First-principles data

crystal; symmetry; system; functional; remark; calculated lowest direct band-gap energy E_dir [eV]
monoclinic In₂Ga₃P₄As (010) surface; Cm, no. 8; thickness t = 8.0 Å; HSE; -; 2.088
monoclinic MgPb₃S₃Se; Cm, no. 8; -; PBEsol+SOC; -; 0.799
rhombohedral K₄BeP₂ (112̄0) surface; R3̄m, no. 166; thickness t = 13.8 Å; HSEsol; -; 1.055
rhombohedral ZnGaAsS (112̄0) surface; R3m, no. 160; thickness t = 13.7 Å; HSE; -; 2.252
CaGeO₃ perovskite; Pnma, no. 62; -; vdW-DF; -; 2.423
trigonal Al₂Si₂P₃Br₃; P31m, no. 157; 2D sheet, 1 monolayer; sX-LDA; -; 2.884
Th2N2Se; P-3m1; (11-20) surface, 4.0 Å film; r²SCAN; -; 1.777
Ge2Si2C; Cm; -; HSE; doubtful; 0.588